Simulation summary

Calculations on In2PSb (No. 160) with PET-MAD-S 1.6 (machine-learned potential) yield a lowest zone-centre optic mode frequency (negative when imaginary) of 44.50 cm⁻¹.